With r²SCAN with spin–orbit coupling, we obtain for monoclinic C10H12N4O3 (space group P21, #4) a VB spin splitting of 0.00 meV and a spin splitting of the conduction band of 0.00 meV.

With r2SCAN, we obtain for rhombohedral SrAg4P2 (space group R-3m, #166) a reflectance (λ = 450 nm) of 42 %, a reflectance (λ = 550 nm) of 45 %, a reflectance (λ = 633 nm) of 48 % and a reflectance (λ = 650 nm) of 48 %.